Within r2SCAN+rVV10, a surface O atom (bonded to 2 Ti, and to Cl of the adsorbate; 0.1 Å above the adsorbate-free surface's top heavy atom) beside reacted ClF3 (split into ClF2 (on O) and F (on Ti)) on bare anatase-phase TiO<sub>2</sub> (101) substrate (adsorbed at a surface density of 0.86 × 10¹⁴ per cm²) (remark: other products may be lower) is found to have a distance from O to its nearest bonded Ti neighbour of 1.96 Å, a largest bond length d(O–Ti) of 2.03 Å and a substrate–adsorbate bond distance d(O–Cl) of 1.80 Å.